{"formula": "orthorhombic ordered BaHf0.5Zr0.5F6", "sg": "C222, orthorhombic", "xc": "revTPSS", "remark": "doubtful: it includes the strain energy of another functional's geometry", "formation energy referenced to the Cmme phases of BaZrF6 and BaHfF6 [meV per atom]": 0.038}